Computed values

tetragonal NiPtS2 [I4122, #98]
functional: PET-OMat-S (machine-learned potential)
polycrystalline shear wave velocity: 2.027 km s⁻¹
Debye characteristic temperature from elastic data: 262.4 K

tetragonal In2BSb3 [I-4m2, #119], (100)-oriented surface, d_slab = 4.2 Å
functional: hybrid DFT (HSE06)
electron affinity: 3.93 eV

B-diniobium pentoxide, Ga atom occupying a Nb lattice site (GaNb), sublattice concentration 1/8
functional: hybrid DFT (HSE06)
unit-cell parameter a: 12.71 angstrom
b-axis length: 4.905 angstrom
c: 5.573 angstrom
mean distance between the dopant and its 6 nearest neighbours: 1.979 angstrom
relative change in volume per atom: 0.206 %

ThCd2 [P6/mmm], (10-11) surface, 15.9 Å film
functional: DFT (r2SCAN)
E_surf: 0.95 J m⁻²